First-principles data

compound	system	theory	remark	log10 of the Cu(111)/SiOCH uptake rate ratio at 250 °C	log10 of the Cu(111)/SiOCH uptake rate ratio at 350 °C
bare Cu(111) versus methylated amorphous SiO2 (a model of SiOCH), with 2.8 Si-CH3 and 1.4 OH per nm²	initial uptake of bis(ethylcyclopentadienyl)ruthenium after the inhibitor CF3COOH (100 Pa; a layer with a one-molecule gap in each cell wherever it stays), precursor at 10 Pa	transition-state theory on optB88-vdW//r2SCAN+rVV10 (no better than guessing on published processes)	r2SCAN+rVV10 missed its lab check on sticking probabilities; first steps on ideal surfaces, not a film's selectivity; one patch of a glass that a learned potential made; the slab may have a lower form; this approach missed its lab check on selectivity; uptake on Cu(111) is rough; uptake on SiOCH may be too high	8.4	6.3